Simulation summary

Q: What does RPBE//r²SCAN+rVV10 give for the reaction HF(g) → HF(surface, split or whole) on amorphous Al₂O₃ with OH (rearranged, 0.9 HF adsorbed per nm²) (periodic surface cell, 1.11 nm² in area) (remark: not checked against measurements; a rebuilt layer, which a real surface needn't reach; one patch of a glass that a learned potential made)?
A: The mean reaction energy (from zero up to this coverage) is -1.40 eV.

Task: estimate the GGA-PBEsol result for rutile TiO2 with 1 Ba for Ti and 2 Ta for Ti in 16 formula units (lowest arrangement found, stress-free, space group P1, the ideal rutile cell's axes a ≤ b, single domain at 0 K and fixed strain) (remark: the same calculation in r2SCAN+rVV10 missed its lab check; the rutile cell is partly reconstructed; the rutile cell can't hold a distortion that may lower it; the cell is polar, so this may be a frozen ferroelectric's response; undoped rutile TiO2 comes out much too soft).
Answer: lowest principal static permittivity 36.3, middle principal static permittivity 169 and highest principal static permittivity 199

Task: estimate the transition-state theory on optB88-vdW//r²SCAN+rVV10 (no better than guessing on published processes) result for the initial uptake of HfCl4 after the inhibitor pyridine (100 Pa; a layer with a one-molecule gap in each cell wherever it stays) on clean Cu(111) vs. amorphous Ta₂O₅ with 4.7 OH/nm² (P_prec = 10 Pa) (remark: r2SCAN+rVV10 missed its lab check on sticking probabilities; first steps on ideal surfaces, not a film's selectivity; one patch of a glass that a learned potential made; the limits are for a further step that takes 1 s or no time; the slab has a lower form; this approach missed its lab check on selectivity; uptake on Cu(111) is rough; uptake on Ta2O5 may be too high).
Answer: lower limit of log10 of the uptake rate on Cu(111) over that on Ta2O5 (150 °C) -8.1, lower limit of log10 of the uptake rate on Cu(111) over that on Ta2O5 (250 °C) -9.6, lower limit of log10 of the uptake rate on Cu(111) over that on Ta2O5 (350 °C) -10.6, upper limit of log10 of the uptake rate on Cu(111) over that on Ta2O5 (150 °C) 0.0, upper limit of log10 of the uptake rate on Cu(111) over that on Ta2O5 (250 °C) 0.0 and upper limit of log10 of the uptake rate on Cu(111) over that on Ta2O5 (350 °C) 0.0

Q: What does r²SCAN+rVV10 on rescaled r²SCAN geometries give for a hydrogen interstitial defect (Hᵢ) in AlNTi₂ in P6₃/mmc, No. 194 (another low-energy site, H with 3 Al and 2 Ti neighbors, 1.72 Å from the nearest ideal Al lattice position) (remark: not checked against measurements)?
A: The relative energy (above r2SCAN's most stable site, which has H next to 1 Al and 3 Ti; without zero-point energy) is 0.14 eV.

Q: What does ωB97M-V//PBE0-D3(BJ) give for the gas-phase reaction WHCl3 → WCl2 + HCl (remark: not checked against measurements; spin-contaminated; the products need a change of spin)?
A: The activation enthalpy at 298 K (one step) is 294.6 kJ/mol, the Gibbs energy of activation at 298 K and 1 bar (one step) is 288 kJ/mol, the Gibbs energy of activation at 500 K and 1 bar (one step) is 284 kJ/mol and the Gibbs energy of activation at 700 K and 1 bar (one step) is 280 kJ/mol.

Task: estimate the dielectric-dependent range-separated hybrid r²SCAN result for Sn on S's site in free-standing monolayer PdS2 (pentagonal).
Answer: most stable charge with Fermi level in mid gap 0.00 e, highest stable charge 1 e and lowest stable charge -1 e

Task: estimate the harmonic transition-state theory on r²SCAN+rVV10//rev-vdW-DF2 result for the reaction HCOO* → CO2* + H* on W(110) (remark: the same calculation in rev-vdW-DF2 missed its lab check on barriers).
Answer: log10 of the forward rate constant in s⁻¹ (200 °C) 7.7, log10 of the forward rate constant in s⁻¹ (300 °C) 8.7, log10 of the forward rate constant in s⁻¹ (400 °C) 9.5 and log10 of the backward rate constant in s⁻¹ (300 °C, per site at unit coverages) 5.2

Task: estimate the r²SCAN with HSE06 band edges + a polaron self-interaction correction result for a zinc atom occupying a titanium lattice site (Zn_Ti) in tetragonal O₃PbTi in P4mm, No. 99 (remark: may be too deep; the host's gap is unsure).
Answer: transition level above valence band (-1/-2) 0.26 eV and transition level below conduction band (-1/-2) 2.80 eV

Task: estimate the r²SCAN ΔSCF on r²SCAN+rVV10 geometries result for an O atom (bonded to H and C; donating an H bond to O) of intact adsorbed EtCOOH on dehydrated amorphous SiO₂ with strained, exposed Si sites and 1.4 free OH/nm² (coverage = 0.69/nm2) (remark: its lab check passed, but had no case like this; one small patch, and a learned potential made the glass; the surface is metastable, as it has a lower form; at best metastable, as a reacted form is lower).
Answer: core-level O 1s binding energy (from the vacuum level of the adsorbate-free surface, calibrated to one measured line) 539.85 eV, core-level O 1s binding-energy shift (relative to the substrate's own line) 1.68 eV, initial-state part of the O 1s shift (relative to the substrate's own line) 1.66 eV and final-state (screening) part of the O 1s shift (relative to the substrate's own line) 0.02 eV

Task: estimate the ωB97M(2)//PBE0-D3(BJ) result for the gas-phase reaction SiH3(NEt2) → SiH2(NEt2) + H.
Answer: bond dissociation enthalpy at 298 K 373.4 kJ/mol

Task: estimate the ωB97M-V//r²SCAN+rVV10 result for the reaction MoOCl3* + H2 → MoHOCl2* + HCl on AlN(0001) with every outermost Al atom capped by NH₂ or NH₃ in a 3:1 ratio, after MoOCl₄ reacts at N-H* to give N-MoOCl₃* and HCl (1.00 nm² of surface per supercell) (remark: not checked against measurements; the polar slab has an unscreened field; the precursor's own reaction is doubtful; the reference surface relaxed to a lower form).
Answer: activation barrier (from the adsorbed state) 1.24 eV, transition-state energy (relative to the separated reactants) 1.12 eV, reaction energy (from the separated reactants to the adsorbed products) 0.96 eV, reaction energy (from the separated reactants to the separated products) 1.19 eV and desorption energy of the gaseous product 0.23 eV

Q: What does ωB97M-V/SMD//B3LYP-D4 with 12 explicit outer waters give for the reaction [WO₂F(OH)(H₂O)₂] + HF ⇌ [WO₂F₂(H₂O)₂] + H₂O in aqueous solution (remark: not checked against measurements, and ωB97M-V/SMD's mean absolute error on binding constants is 1.8 log units)?
A: The log10 of the equilibrium constant at 25 °C is 4.1 and the standard Gibbs energy of reaction at 25 °C is -23.6 kJ/mol.

Q: What does harmonic transition-state theory on rev-vdW-DF2 give for the reaction BBB* → B2* + B* on Mo(321) (remark: this method missed its lab check on barriers)?
A: The log10 of the forward rate constant in s⁻¹ (200 °C) is 0.7, the log10 of the forward rate constant in s⁻¹ (300 °C) is 2.9, the log10 of the forward rate constant in s⁻¹ (400 °C) is 4.5 and the log10 of the backward rate constant in s⁻¹ (300 °C, per site at unit coverages) is 7.4.

Task: estimate the optB88-vdW//rev-vdW-DF2 result for Ir(EtCp)(chd) adsorbed on Ir(111) (chd: 1,3-cyclohexadiene) (remark: the same calculation in rev-vdW-DF2 missed its lab check).
Answer: adsorption energy (negative if bound) -1.39 eV and formation energy (against Ir(s), CH4(g) and H2(g)) 12.80 eV

Task: estimate the r²SCAN with half a core hole result for an O atom (neighbours Ga at 1.89 Å (which has 4 O), In at 2.08 Å (4 O), In at 2.18 Å (5 O); 2.12 Å from the defect) at an O vacancy (charge +2; the missing O was bonded to 2 In and 1 Ga; nearest metals In at 2.2 Å, In at 2.4 Å, Ga at 2.8 Å, Ga at 3.1 Å and Ga at 3.4 Å) in amorphous In-Ga oxide (In:Ga = 1:1) (remark: such values missed their lab check; a learned potential made the glass; includes a lasting rearrangement of the glass).
Answer: shift of the onset of the O K-edge absorption (relative to the same atom without the defect) -0.33 eV and shift of the centroid of the O K-edge absorption (relative to the same atom without the defect) 0.07 eV

Q: What does ωB97M-V/SMD//B3LYP-D4 with no outer waters give for [RuF₄(H₂O)₂]⁻(aq) (oct., spin mult. 2)?
A: The HOMO energy is -8.377 eV, the LUMO energy (may be a diffuse state) is 0.423 eV, the continuum solvation energy is -357.7 kJ/mol and the dipole moment (about the center of mass) is 0.12 D.